Simulation summary

Hg2STe [R3m], +1.5% uniaxial strain along [11-20], other dimensions held
functional: SevenNet-0 (machine-learned potential)
strain-induced change in total energy: 1.042 meV per atom
uniaxial normal stress (compression negative): 0.685 GPa

orthorhombic Ca2 In2 O5 [Ima2, no. 46], +1% biaxial (001) strain at constant perpendicular cell length
functional: DFT-PBE
strain-induced change in total energy: 2.178 meV per atom
average of the two in-plane principal stresses (tension taken as positive): 2.373 GPa

tetragonal scheelite BiVO4, under uniaxial strain of -1.5% in the [110] direction
functional: DFT-PBEsol
strain-induced change in total energy: 1.470 meV per atom
uniaxial normal stress (compression negative): -2.404 GPa

rhombohedral Ga1 In2 O6 Y1 [R3, no. 146], under uniaxial strain of +1% in the [1-100] direction
functional: DFT-PBE
strain-induced change in total energy: 0.639 meV per atom
uniaxial normal stress (compression negative): 1.601 GPa

HAlO2 [Cmc21], +1.6% biaxial strain in the (010) plane, other dimensions held
functional: DFT (LDA)
strain-induced change in total energy: 5.533 meV per atom
average of the two in-plane principal stresses (tension taken as positive): 7.033 GPa

zinc-blende SiC, (001) in-plane biaxial strain of +1.5%
functional: PET-OMat-S (machine-learned potential)
strain-induced change in total energy: 6.013 meV per atom
average of the two in-plane principal stresses (tension taken as positive): 6.003 GPa

alpha-GaAsO4 [P3121, no. 152], (11-20) in-plane biaxial strain of -3%
functional: MACE-MPA-0 (machine-learned potential)
strain-induced change in total energy: 5.927 meV per atom
average of the two in-plane principal stresses (tension taken as positive): -2.140 GPa

B1 N1, 2D sheet, +2.4% uniaxial strain along the shortest lattice vector
functional: non-SCC DFTB+LJ (tight binding)
strain-induced change in total energy: 12.99 meV per atom
uniaxial stress (tension positive): 6.146 N/m

ZrTiO4 [Cmmm], +1.2% biaxial strain in the (001) plane
functional: PET-MAD-S 1.6 (machine-learned potential)
strain-induced change in total energy: 3.653 meV per atom
average of the two in-plane principal stresses (tension taken as positive): 4.146 GPa

monoclinic Al2 Ga1 In1 O6 [Cm, no. 8], (010) in-plane biaxial strain of -1%
functional: DFT-r2SCAN
strain-induced change in total energy: 2.372 meV per atom
average of the two in-plane principal stresses (tension taken as positive): -3.518 GPa

trigonal Ge2 Sc2 Te5 [P-3m1, no. 164], (0001) in-plane biaxial strain of +1.2%
functional: DFT (LDA)
strain-induced change in total energy: 2.283 meV per atom
average of the two in-plane principal stresses (tension taken as positive): 1.103 GPa

tetragonal Al1 N2 Sc1 [P4/mmm, no. 123], (100) in-plane biaxial strain of +2.4%
functional: DFT-PBEsol
strain-induced change in total energy: 18.08 meV per atom
average of the two in-plane principal stresses (tension taken as positive): 11.90 GPa